First-principles data

C6H10S2 (P21/c), -1.5% biaxial strain in the (001) plane
functional: HISS
mean electron effective mass: 0.77 m_e

intermetallic Zr<sub>2</sub>NiGa<sub>3</sub> (R-3m, #166)
functional: DFT (r2SCAN)
formation energy: -0.6 eV/atom